Calculated properties

monoclinic Hf2S3Se [Cm], nanosheet, 2 monolayers by r²SCAN+rVV10 → hole mass (harmonic mean over directions) 0.239 m_e
monoclinic Co2SbAsS2 [P21] by GGA-PBEsol → hole mass (harmonic mean over directions) 0.481 m_e, energy of mixing from CoSbS and CoAsS in the P213 structure 26.28 meV/atom
tetragonal GaAlCdSe4 [I-4] by PBEsol+D3 → hole mass (harmonic mean over directions) 0.294 m_e, energy of mixing from CdGa2Se4 and CdAl2Se4 in the I-4 structure 0.291 meV/atom
monoclinic Bi3SbSeTe5 [Cm] by DFT-LDA (remark: doubtful: the gap is so narrow that the bands may be inverted) → hole mass (harmonic mean over directions) 0.125 m_e